DFT results

According to r2SCAN+rVV10, a surface Ru atom (bonded to 9 Ru, and to N of the adsorbate; level with the adsorbate-free surface's top heavy atom) beside intact adsorbed pyridine on adsorbate-free Ru (0001) facet (adsorbed at an areal density of 0.99/nm²) has a shortest Ru–Ru bond length of 2.58 Å, a longest Ru–Ru bond length of 2.78 Å and a surface–adsorbate Ru–N bond length of 2.08 Å.